Calculated properties

We ran CCSD(T)//ωB97X-D3(BJ) on the dissociation of CFI into CI and F in the gas phase (remark: not checked against measurements) and found that its bond dissociation energy at 0 K is 4.87 eV.
When the gas-phase dissociation InMe2(nBu) → InMe(nBu) + CH3 is calculated with PBE0-D3(BJ)//ωB97X-D3(BJ) (remark: not checked against measurements), the bond dissociation energy at 0 K is 2.61 eV.
When the dissociation of InH₃(C₂H₄) into InH₂(C₂H₄) and H in the gas phase is calculated with r2SCAN-D4//ωB97X-D3(BJ) (remark: not checked against measurements), the bond dissociation energy at 0 K is 2.80 eV.
We ran r2SCAN-D4//ωB97X-D3(BJ) on the dissociation of AlClI into AlI and Cl in the gas phase (remark: not checked against measurements) and found that its bond dissociation energy at 0 K is 3.40 eV.
When the gas-phase dissociation HfCpMe3 → HfMe3 + Cp is calculated with r2SCAN-D4//ωB97X-D3(BJ) (remark: not checked against measurements), the bond dissociation energy at 0 K is 4.48 eV.
We ran PBE0-D3(BJ)//ωB97X-D3(BJ) on the gas-phase dissociation Si(OH)2(OMe) → Si(OH)(OMe) + OH (remark: not checked against measurements) and found that its bond dissociation energy at 0 K is 3.42 eV.
We ran r2SCAN-D4//ωB97X-D3(BJ) on the dissociation of NH₂OH into HONH and H in the gas phase (parent molecule: hydroxylamine) (remark: not checked against measurements) and found that its bond dissociation energy at 0 K is 3.35 eV.
When the gas-phase dissociation InMe2Cl → InMe2 + Cl is calculated with CCSD(T)//ωB97X-D3(BJ) (remark: not checked against measurements), the bond dissociation energy at 0 K is 4.32 eV.
When the gas-phase dissociation Si(O)MeCl → SiOCl + CH3 is calculated with ωB97M-V//ωB97X-D3(BJ) (remark: not checked against measurements), the bond dissociation energy at 0 K is 3.70 eV.
When the dissociation of C₂H₃F into C₂H₃ and F in the gas phase (parent molecule: fluoroethylene) is calculated with ωB97M-V//ωB97X-D3(BJ) (remark: not checked against measurements), the bond dissociation energy at 0 K is 5.36 eV.
When the gas-phase dissociation SnMe3Et → SnMe2Et + CH3 is calculated with PBE0-D3(BJ)//ωB97X-D3(BJ) (remark: not checked against measurements), the bond dissociation energy at 0 K is 2.88 eV.
When the gas-phase dissociation RuOBr3 → RuBr3 + O is calculated with B2GP-PLYP-D3(BJ)//ωB97X-D3(BJ) (remark: not checked against measurements), the bond dissociation energy at 0 K is 4.75 eV.
We ran CCSD(T)//ωB97X-D3(BJ) on the gas-phase dissociation TMDSO → CH3SiH(O)CH3 + SiHMe2 (parent molecule: 1,1,3,3-tetramethyldisiloxane) (remark: not checked against measurements) and found that its bond dissociation energy at 0 K is 5.85 eV.
We ran ωB97M-V//ωB97X-D3(BJ) on the gas-phase dissociation 2-C5F8 → CF3CCCF2 + CF3 (parent molecule: octafluoro-2-pentyne) (remark: not checked against measurements) and found that its bond dissociation energy at 0 K is 3.62 eV.
When the removal of SH from gaseous Ge(SH)₂ to leave Ge(SH) is calculated with B2GP-PLYP-D3(BJ)//ωB97X-D3(BJ) (remark: not checked against measurements), the bond dissociation energy at 0 K is 3.27 eV.
When the removal of NH₂ from gaseous SnCl₂(NH₂)₂ to leave SnCl₂(NH₂) is calculated with B2GP-PLYP-D3(BJ)//ωB97X-D3(BJ) (remark: not checked against measurements), the bond dissociation energy at 0 K is 2.99 eV.
We ran ωB97M-V//ωB97X-D3(BJ) on the removal of NCO from gaseous AlCl₂(NCO) to leave AlCl₂ (remark: not checked against measurements) and found that its bond dissociation energy at 0 K is 5.21 eV.
When the unimolecular gas-phase decomposition of Ta(NH₂) to Ta + NH₂ is calculated with ωB97M-V//ωB97X-D3(BJ) (remark: not checked against measurements; an atom's spin-orbit lowering may be too small), the bond dissociation energy at 0 K is 3.85 eV.
We ran ωB97M-V//ωB97X-D3(BJ) on the gas-phase dissociation MoCp(allyl)(CO)2 → MoCp(allyl)(CO) + CO (remark: not checked against measurements; far from the other functionals; a ground state's spin is unsure) and found that its bond dissociation energy at 0 K is 1.89 eV.
We ran ωB97M-V//ωB97X-D3(BJ) on the dissociation of MoF₄ into MoF₃ and F in the gas phase (remark: not checked against measurements) and found that its bond dissociation energy at 0 K is 4.49 eV.
When the gas-phase dissociation Hf(MeCp)2 → Hf(MeCp) + MeCp is calculated with B2GP-PLYP-D3(BJ)//ωB97X-D3(BJ) (remark: not checked against measurements; a ground state's spin is unsure; spin-contaminated), the bond dissociation energy at 0 K is 4.73 eV.
We ran r2SCAN-D4//ωB97X-D3(BJ) on the gas-phase dissociation BH3 → BH2 + H (remark: not checked against measurements) and found that its bond dissociation energy at 0 K is 4.28 eV.
We ran B2GP-PLYP-D3(BJ)//ωB97X-D3(BJ) on the dissociation of GeOI into GeI and O in the gas phase (remark: not checked against measurements) and found that its bond dissociation energy at 0 K is 4.06 eV.
When the gas-phase dissociation TiF(NH3) → Ti(NH3) + F is calculated with CCSD(T)//ωB97X-D3(BJ) (remark: not checked against measurements; a ground state's spin is unsure), the bond dissociation energy at 0 K is 6.01 eV.